Computed values

Crystal, Symmetry, System, Theory, Surface energy σ [J m-2]
ZrTi2N3, No. 12, "(100) facet, 19.6 Å thick film", r²SCAN, 1.24